We ran r2SCAN on trigonal BaRe2O8 (space group #147) and found that its formation energy is -2.19 eV per atom.
When the orthorhombic Ta8MoGa2Sn (110) surface (space group #66) is calculated with r2SCAN, the surface energy γ is 2.27 J m⁻².